Calculated properties

r²SCAN+rVV10 gives Zn3Si4O12H2 (P-1, #2) a distance between the nearest hydrogen and oxygen atoms of 0.96 Å, a distance between the nearest silicon and oxygen atoms of 1.62 Å and a distance between the nearest zinc and oxygen atoms of 2.06 Å. r²SCAN+U predicts that Ca2MnAlO5 (Ima2) has a distance between the nearest aluminum and oxygen atoms of 1.74 Å, a distance between the nearest manganese and oxygen atoms of 1.92 Å and a distance between the nearest calcium and oxygen atoms of 2.29 Å. r²SCAN+U predicts that BaMn2O(PO4)2 (C2) has a distance between the nearest phosphorus and oxygen atoms of 1.51 Å, a distance between the nearest manganese and oxygen atoms of 1.81 Å and a distance between the nearest barium and oxygen atoms of 2.74 Å. DFT (r2SCAN) predicts that NiSi3P4 (I-42m, #121) has a distance between the nearest nickel and phosphorus atoms of 2.15 Å and a distance between the nearest silicon and phosphorus atoms of 2.26 Å. DFT (r2SCAN) gives Sc4Pd3Zn (P4/mmm) a distance between the nearest scandium and palladium atoms of 2.85 Å and a distance between the nearest scandium and zinc atoms of 2.88 Å. r²SCAN+U+rVV10 gives MnSrI4 (C2/m, #12) a distance between the nearest manganese and iodine atoms of 2.92 Å and a distance between the nearest strontium and iodine atoms of 3.23 Å. r²SCAN+U predicts that NiCu2O3 (Pmmn, #59) has a distance between the nearest copper and oxygen atoms of 1.91 Å and a distance between the nearest nickel and oxygen atoms of 2.02 Å. r²SCAN+rVV10 predicts that Nb7S12 (C2/m, #12) has a distance between the nearest niobium and sulfur atoms of 2.46 Å. DFT (r2SCAN) gives Mo10Ag6O33 (P-1, #2) a distance between the nearest molybdenum and oxygen atoms of 1.70 Å and a distance between the nearest silver and oxygen atoms of 2.27 Å. DFT (r2SCAN) gives VGa2O4 (Imma, #74) a distance between the nearest gallium and oxygen atoms of 1.86 Å and a distance between the nearest vanadium and oxygen atoms of 2.09 Å. r²SCAN+rVV10 predicts that HgCdTe2 (R3m) has a distance between the nearest cadmium and tellurium atoms of 2.82 Å and a distance between the nearest mercury and tellurium atoms of 2.83 Å. DFT (r2SCAN) gives anticotunnite Li2O a distance between the nearest lithium and oxygen atoms of 1.94 Å. r²SCAN+rVV10 gives LuSeI (Pmmn, #59) a distance between the nearest lutetium and selenium atoms of 2.77 Å and a distance between the nearest lutetium and iodine atoms of 2.97 Å. r²SCAN+rVV10 gives UCuCsTe3 (Cmcm, #63) a distance between the nearest copper and tellurium atoms of 2.61 Å, a distance between the nearest uranium and tellurium atoms of 3.02 Å and a distance between the nearest cesium and tellurium atoms of 3.78 Å. DFT (r2SCAN) gives Cu4La3P4O2 (I4/mmm, #139) a dNN(P–P) of 2.25 Å, a distance between the nearest copper and phosphorus atoms of 2.34 Å, a distance between the nearest lanthanum and oxygen atoms of 2.37 Å and a distance between the nearest lanthanum and phosphorus atoms of 3.07 Å. DFT (r2SCAN) predicts that V3TiO8 (Cm, #8) has a distance between the nearest vanadium and oxygen atoms of 1.66 Å and a distance between the nearest titanium and oxygen atoms of 1.77 Å. DFT (r2SCAN) gives ScNiSr2PO3 (P4/nmm, #129) a distance between the nearest scandium and oxygen atoms of 1.98 Å, a distance between the nearest nickel and phosphorus atoms of 2.26 Å and a distance between the nearest strontium and oxygen atoms of 2.41 Å. r²SCAN+rVV10 predicts that BiSbTe3 (P2/m, #10) has a distance between the nearest antimony and tellurium atoms of 2.99 Å and a distance between the nearest bismuth and tellurium atoms of 3.06 Å. r²SCAN+rVV10 predicts that VHfS4 (C2/m, #12) has a distance between the nearest vanadium and sulfur atoms of 2.40 Å and a distance between the nearest hafnium and sulfur atoms of 2.51 Å. r²SCAN+rVV10 gives TaTl2Cl6 (C2/m, #12) a distance between the nearest tantalum and chlorine atoms of 2.36 Å and a distance between the nearest thallium and chlorine atoms of 3.27 Å. r²SCAN+U gives VSrO3 (P2_1/m, #11) a distance between the nearest vanadium and oxygen atoms of 1.74 Å and a distance between the nearest strontium and oxygen atoms of 2.48 Å. DFT (r2SCAN) predicts that SnZrTe (P4/nmm, #129) has a dNN(Sn–Sn) of 2.90 Å and a distance between the nearest zirconium and tellurium atoms of 3.07 Å. r²SCAN+rVV10 gives CeSe2Cl2 (C2/m, #12) a dNN(Se–Se) of 2.31 Å and a distance between the nearest cerium and chlorine atoms of 2.72 Å. DFT (r2SCAN) gives Sc5S7 (C2/m, #12) a distance between the nearest scandium and sulfur atoms of 2.52 Å. DFT (r2SCAN) predicts that Sr7Ru6O21 (R3) has a distance between the nearest ruthenium and oxygen atoms of 1.83 Å and a distance between the nearest strontium and oxygen atoms of 2.53 Å. DFT (r2SCAN) gives PbMgPrLa (F-43m, #216) a distance between the nearest lanthanum and magnesium atoms of 3.42 Å, a distance between the nearest lanthanum and lead atoms of 3.42 Å and a distance between the nearest praseodymium and magnesium atoms of 3.42 Å. DFT (r2SCAN) gives orthorhombic BaGeO3 a distance between the nearest germanium and oxygen atoms of 1.72 Å and a distance between the nearest barium and oxygen atoms of 2.65 Å. r²SCAN+rVV10 gives Hg3GeO4 (P1, #1) a distance between the nearest germanium and oxygen atoms of 1.73 Å and a distance between the nearest mercury and oxygen atoms of 2.01 Å. DFT (r2SCAN) gives CuNiLa2Ge4 (Amm2, #38) a distance between the nearest nickel and germanium atoms of 2.37 Å, a distance between the nearest copper and germanium atoms of 2.39 Å and a distance between the nearest lanthanum and germanium atoms of 3.21 Å. DFT (r2SCAN) gives Ir3FeHf4 (I4/mmm, #139) a distance between the nearest hafnium and iron atoms of 2.80 Å and a distance between the nearest hafnium and iridium atoms of 2.80 Å. DFT (r2SCAN) predicts that AlTa4C3 (P6_3/mmc, #194) has a distance between the nearest tantalum and carbon atoms of 2.16 Å and a distance between the nearest tantalum and aluminum atoms of 2.87 Å. r²SCAN+rVV10 predicts that As2Se2S (C2/m) has a distance between the nearest arsenic and sulfur atoms of 2.31 Å and a distance between the nearest arsenic and selenium atoms of 2.44 Å.